MgLaRu (10-10) surface [P-62m], film thickness 6.3 Å
functional: PBEsol
γ_surf: 1.0 J m⁻²

TaMo2C (11-20) surface [P63/mmc], film thickness 4.5 Å
functional: HSE06
remark: doubtful: it includes the strain energy of another functional's geometry
γ_surf: 3.0 J m⁻²